| Crystal | Space group | Functional | Result |
|---|---|---|---|
| Sr2CuGeSi2 | Fmmm | r²SCAN | per-atom electron population of the occupied Cu(3d) states 9.8; occupied Cu 3d band center relative to the Fermi level -3.33 eV; per-atom electron population of the occupied Ge(4s) states 1.5; occupied Ge 4s band center relative to the Fermi level -8.79 eV; per-atom electron population of the occupied Ge(4p) states 3.5; occupied Ge 4p band center relative to the Fermi level -2.64 eV |
| Ba7Al4Ge9 | Fmm2 | r²SCAN | per-atom electron population of the occupied Ba(5p) states 6.0; occupied Ba 5p band center relative to the Fermi level -13.93 eV; per-atom electron population of the occupied Al(3p) states 2.3; occupied Al 3p band center relative to the Fermi level -3.72 eV; per-atom electron population of the occupied Ge(4s) states 1.5; occupied Ge 4s band center relative to the Fermi level -8.34 eV |
| Y4PBr6 | Pbam | r²SCAN+rVV10 | per-atom electron population of the occupied Y(4d) states 1.9; occupied Y 4d band center relative to the Fermi level -3.50 eV; per-atom electron population of the occupied P(3p) states 3.8; occupied P 3p band center relative to the Fermi level -3.70 eV; per-atom electron population of the occupied Br(4p) states 5.3; occupied Br 4p band center relative to the Fermi level -5.32 eV |
| MnTa2Te6 | C2/m | r²SCAN+rVV10 | per-atom electron population of the occupied Mn(3d) states 5.5; occupied Mn 3d band center relative to the Fermi level -3.34 eV; per-atom electron population of the occupied Ta(5d) states 4.1; occupied Ta 5d band center relative to the Fermi level -2.40 eV; per-atom electron population of the occupied Te(5s) states 1.8; occupied Te 5s band center relative to the Fermi level -11.35 eV |
| Cu2ZnTe3 | Cc | r²SCAN+rVV10 | per-atom electron population of the occupied Te(5p) states 4.7; occupied Te 5p band center relative to the Fermi level -2.68 eV |
| Ba2ZnS3 | Pnma | r²SCAN+rVV10 | per-atom electron population of the occupied Ba(5p) states 6.0; centroid of the occupied Ba 5p PDOS (E_VBM = 0) -11.83 eV; per-atom electron population of the occupied Zn(3d) states 10; centroid of the occupied Zn 3d PDOS (E_VBM = 0) -6.05 eV; per-atom electron population of the occupied S(3p) states 5.4; centroid of the occupied S 3p PDOS (E_VBM = 0) -1.46 eV |
| Rb3MnIn3Br8 | R-3m | r²SCAN+U+rVV10 | per-atom electron population of the occupied In(5p) states 0.8; per-atom electron population of the occupied Br(4p) states 5.6; centroid of the occupied Br 4p PDOS (E_VBM = 0) -2.18 eV |
| SnSbO4 | Cmmm | r²SCAN | per-atom electron population of the occupied Sn(5s) states 0.7; centroid of the occupied Sn 5s PDOS (E_VBM = 0) -8.99 eV; per-atom electron population of the occupied Sn(5p) states 0.9; centroid of the occupied Sn 5p PDOS (E_VBM = 0) -6.42 eV; per-atom electron population of the occupied Sb(5s) states 1.2; centroid of the occupied Sb 5s PDOS (E_VBM = 0) -8.15 eV |
| CeYbPo3 | Cmcm | r²SCAN+rVV10 | per-atom electron population of the occupied Yb(4f) states 13.5; occupied Yb 4f band center relative to the Fermi level -0.86 eV; per-atom electron population of the occupied Po(6p) states 4.4; occupied Po 6p band center relative to the Fermi level -1.93 eV |
| MgPd3Al3 | R-3m | r²SCAN | per-atom electron population of the occupied Pd(4d) states 9.4; occupied Pd 4d band center relative to the Fermi level -4.07 eV; per-atom electron population of the occupied Al(3p) states 2.3; occupied Al 3p band center relative to the Fermi level -3.58 eV |
| Sc12Co6Bi | Im-3 | r²SCAN | per-atom electron population of the occupied Sc(3d) states 1.9; occupied Sc 3d band center relative to the Fermi level -1.59 eV; per-atom electron population of the occupied Co(3d) states 8.0; occupied Co 3d band center relative to the Fermi level -1.90 eV; per-atom electron population of the occupied Bi(6s) states 1.7; occupied Bi 6s band center relative to the Fermi level -11.70 eV |
| antiperovskite Ca3PbO | Pm-3m | r²SCAN | per-atom electron population of the occupied Pb(6s) states 1.7; centroid of the occupied Pb 6s PDOS (E_VBM = 0) -8.63 eV; per-atom electron population of the occupied Pb(6p) states 4.5; centroid of the occupied Pb 6p PDOS (E_VBM = 0) -1.75 eV; per-atom electron population of the occupied O(2p) states 5.4; centroid of the occupied O 2p PDOS (E_VBM = 0) -5.05 eV |